Calculations on tetragonal intermetallic Sc5Mg2RuIr2 (P4/mbm, No. 127) with DFT-r2SCAN yield an absorption cross section per particle volume (C_abs/V) for a small sphere immersed in water, 400 to 700 nm of 17 μm²/μm³ and an absorption cross section per particle volume (C_abs/V) for a small sphere immersed in water, 700 to 1350 nm of 5.3 μm²/μm³. Calculations on NbWMn4 (F-43m) with DFT-r2SCAN yield an absorption cross section per particle volume (C_abs/V) for a small sphere immersed in water, 400 to 700 nm of 10 μm²/μm³ and an absorption cross section per particle volume (C_abs/V) for a small sphere immersed in water, 700 to 1350 nm of 3.4 μm²/μm³. With DFT-r2SCAN, we obtain for orthorhombic intermetallic Sr6Ag5Au (Cmmm, No. 65) an absorption cross section per particle volume (C_abs/V) for a small sphere immersed in water, 400 to 700 nm of 32 μm²/μm³ and an absorption cross section per particle volume (C_abs/V) for a small sphere immersed in water, 700 to 1350 nm of 15 μm²/μm³. With DFT-r2SCAN, we obtain for Sr2Cu3AgSn4 (P-4m2) an absorption cross section per particle volume (C_abs/V) for a small sphere immersed in water, 400 to 700 nm of 25 μm²/μm³ and an absorption cross section per particle volume (C_abs/V) for a small sphere immersed in water, 700 to 1350 nm of 5.5 μm²/μm³. With DFT-r2SCAN, we obtain for Nb3AsN (Cmcm) an absorption cross section per particle volume (C_abs/V) for a small sphere immersed in water, 400 to 700 nm of 13 μm²/μm³ and an absorption cross section per particle volume (C_abs/V) for a small sphere immersed in water, 700 to 1350 nm of 4.2 μm²/μm³. Calculations on trigonal SrMnAsO6 (P312, No. 149) with r2SCAN+U yield an absorption cross section per particle volume (C_abs/V) for a small sphere immersed in water, 400 to 700 nm of 2.4 μm²/μm³ and an absorption cross section per particle volume (C_abs/V) for a small sphere immersed in water, 700 to 1350 nm of 12 μm²/μm³. With DFT-r2SCAN, we obtain for orthorhombic intermetallic MgZrCdTl (Pmmm, No. 47) an absorption cross section per particle volume (C_abs/V) for a small sphere immersed in water, 400 to 700 nm of 13 μm²/μm³ and an absorption cross section per particle volume (C_abs/V) for a small sphere immersed in water, 700 to 1350 nm of 5.6 μm²/μm³. Calculations on cubic MnCoRuGe (manganese cobalt ruthenium germanide) (F-43m, No. 216) with DFT-r2SCAN yield an absorption cross section per particle volume (C_abs/V) for a small sphere immersed in water, 400 to 700 nm of 8.5 μm²/μm³ and an absorption cross section per particle volume (C_abs/V) for a small sphere immersed in water, 700 to 1350 nm of 4.6 μm²/μm³. Calculations on hexagonal Sc4C2AsS (P-6m2, No. 187) with DFT-r2SCAN yield an absorption cross section per particle volume (C_abs/V) for a small sphere immersed in water, 400 to 700 nm of 18 μm²/μm³ and an absorption cross section per particle volume (C_abs/V) for a small sphere immersed in water, 700 to 1350 nm of 7.4 μm²/μm³. With DFT-r2SCAN, we obtain for hexagonal intermetallic MgIn5 (P-6m2, No. 187) an absorption cross section per particle volume (C_abs/V) for a small sphere immersed in water, 400 to 700 nm of 2.8 μm²/μm³ and an absorption cross section per particle volume (C_abs/V) for a small sphere immersed in water, 700 to 1350 nm of 0.79 μm²/μm³. Calculations on tetragonal ScMgSi (scandium magnesium silicide) (I4/mmm, No. 139) with DFT-r2SCAN yield an absorption cross section per particle volume (C_abs/V) for a small sphere immersed in water, 400 to 700 nm of 14 μm²/μm³ and an absorption cross section per particle volume (C_abs/V) for a small sphere immersed in water, 700 to 1350 nm of 6.2 μm²/μm³. Calculations on Sc6Rh2Zn (Immm) with DFT-r2SCAN yield an absorption cross section per particle volume (C_abs/V) for a small sphere immersed in water, 400 to 700 nm of 19 μm²/μm³ and an absorption cross section per particle volume (C_abs/V) for a small sphere immersed in water, 700 to 1350 nm of 5.2 μm²/μm³. With DFT-r2SCAN, we obtain for monoclinic Y6P3SeS2 (C2/m, No. 12) an absorption cross section per particle volume (C_abs/V) for a small sphere immersed in water, 400 to 700 nm of 8.6 μm²/μm³ and an absorption cross section per particle volume (C_abs/V) for a small sphere immersed in water, 700 to 1350 nm of 31 μm²/μm³. With DFT-r2SCAN, we obtain for monoclinic intermetallic Sc3Zn2Ga4 (C2/m, No. 12) an absorption cross section per particle volume (C_abs/V) for a small sphere immersed in water, 400 to 700 nm of 14 μm²/μm³ and an absorption cross section per particle volume (C_abs/V) for a small sphere immersed in water, 700 to 1350 nm of 6.2 μm²/μm³. Calculations on orthorhombic intermetallic In4SnBi (Pmma, No. 51) with DFT-r2SCAN yield an absorption cross section per particle volume (C_abs/V) for a small sphere immersed in water, 400 to 700 nm of 6.2 μm²/μm³ and an absorption cross section per particle volume (C_abs/V) for a small sphere immersed in water, 700 to 1350 nm of 1.8 μm²/μm³. With DFT-r2SCAN, we obtain for orthorhombic intermetallic Ti5NbIr6 (Immm, No. 71) an absorption cross section per particle volume (C_abs/V) for a small sphere immersed in water, 400 to 700 nm of 8.0 μm²/μm³ and an absorption cross section per particle volume (C_abs/V) for a small sphere immersed in water, 700 to 1350 nm of 3.1 μm²/μm³. Calculations on Nb3GeC (Cmcm) with DFT-r2SCAN yield an absorption cross section per particle volume (C_abs/V) for a small sphere immersed in water, 400 to 700 nm of 13 μm²/μm³ and an absorption cross section per particle volume (C_abs/V) for a small sphere immersed in water, 700 to 1350 nm of 3.9 μm²/μm³. With DFT-r2SCAN, we obtain for hexagonal intermetallic Sc2CrAl3 (P6_3/mmc, No. 194) an absorption cross section per particle volume (C_abs/V) for a small sphere immersed in water, 400 to 700 nm of 16 μm²/μm³ and an absorption cross section per particle volume (C_abs/V) for a small sphere immersed in water, 700 to 1350 nm of 4.0 μm²/μm³. With DFT-r2SCAN, we obtain for Ti4Nb3Mo4 (C2/m) an absorption cross section per particle volume (C_abs/V) for a small sphere immersed in water, 400 to 700 nm of 12 μm²/μm³ and an absorption cross section per particle volume (C_abs/V) for a small sphere immersed in water, 700 to 1350 nm of 3.8 μm²/μm³. Calculations on hexagonal intermetallic LaPd2Bi (P6_3/mmc, No. 194) with DFT-r2SCAN yield an absorption cross section per particle volume (C_abs/V) for a small sphere immersed in water, 400 to 700 nm of 15 μm²/μm³ and an absorption cross section per particle volume (C_abs/V) for a small sphere immersed in water, 700 to 1350 nm of 9.7 μm²/μm³. With DFT-r2SCAN, we obtain for monoclinic intermetallic La3Ni4Al7 (C2/m, No. 12) an absorption cross section per particle volume (C_abs/V) for a small sphere immersed in water, 400 to 700 nm of 16 μm²/μm³ and an absorption cross section per particle volume (C_abs/V) for a small sphere immersed in water, 700 to 1350 nm of 4.1 μm²/μm³. Calculations on orthorhombic intermetallic CaIrSn2 (Cmcm, No. 63) with DFT-r2SCAN yield an absorption cross section per particle volume (C_abs/V) for a small sphere immersed in water, 400 to 700 nm of 15 μm²/μm³ and an absorption cross section per particle volume (C_abs/V) for a small sphere immersed in water, 700 to 1350 nm of 7.2 μm²/μm³. Calculations on MgNiRh2C (P4/mmm) with DFT-r2SCAN yield an absorption cross section per particle volume (C_abs/V) for a small sphere immersed in water, 400 to 700 nm of 18 μm²/μm³ and an absorption cross section per particle volume (C_abs/V) for a small sphere immersed in water, 700 to 1350 nm of 3.5 μm²/μm³. With DFT-r2SCAN, we obtain for Mg2Pt3Al5 (Cmc21) an absorption cross section per particle volume (C_abs/V) for a small sphere immersed in water, 400 to 700 nm of 20 μm²/μm³ and an absorption cross section per particle volume (C_abs/V) for a small sphere immersed in water, 700 to 1350 nm of 3.7 μm²/μm³.